Simulation summary

crystal; system; theory; remark; result
α-cristobalite SiO2(101) with 4.9 single silanols per nm²; "reaction O-AlMe(OiPr)* + H → O-Al(OiPr)(CH2)* + H2 (hydrogen abstraction by a radical; following O-H* + AlMe2(OiPr) → O-AlMe(OiPr)* + CH4; the grafted Al is bonded to one O and one OH of the surface), 1.63 nm² cell"; transition-state theory on RPBE//r2SCAN+rVV10; not checked against measurements; "log10 of the number of barrier crossings per second per free site from the gas at 1 Torr, 100 °C 2.3; log10 of the number of barrier crossings per second per free site from the gas at 1 Torr, 200 °C 2.8; log10 of the number of barrier crossings per second per free site from the gas at 1 Torr, 300 °C 3.1; log10 of the number of barrier crossings per second per free site from the gas at 1 Torr, 400 °C 3.3"
Cl-covered Si(001)-2×1, strained by +3.0% in its plane; "reaction SiH4(g) + Cl* → H* + SiH3Cl(g) (exchange with a surface group; the two bonds swap partners) at a surface Si atom, 2.51 nm² cell"; transition-state theory on ωB97M-V//r2SCAN+rVV10; not checked against measurements; "log10 of the number of barrier crossings per second per free site from the gas at 1 Torr, 400 °C -7.8; log10 of the number of barrier crossings per second per free site from the gas at 1 Torr, 600 °C -5.3; log10 of the number of barrier crossings per second per free site from the gas at 1 Torr, 800 °C -3.6; log10 of the number of barrier crossings per second per free site from the gas at 1 Torr, 1000 °C -2.5"